r²SCAN+D3(BJ) predicts that trigonal MgAl2GeO6 (space group P-3m1) (-1.6% (0001) biaxial strain) has a total energy per atom referenced to zero strain of 7.940 meV per atom and an average in-plane normal stress (+ tensile, − compressive) of -7.504 GPa.
SevenNet-l3i5 (machine-learned potential) gives orthorhombic VCoSi (space group Pnma) (shear strain of +1.8% between the [100] and [010] directions) a total energy per atom referenced to zero strain of 1.251 meV per atom and a stress in shear of 1.843 GPa.
r²SCAN gives cubic SnHg3S4 (space group P-43m) (+1% (001) biaxial strain) a total energy per atom referenced to zero strain of 0.497 meV per atom and an average in-plane normal stress (+ tensile, − compressive) of 0.286 GPa.
PET-OMat-S (machine-learned potential) predicts that enargite-type Cu3PSe4 (-1% (001) biaxial strain) has a total energy per atom referenced to zero strain of 1.742 meV per atom and an average in-plane normal stress (+ tensile, − compressive) of -1.294 GPa.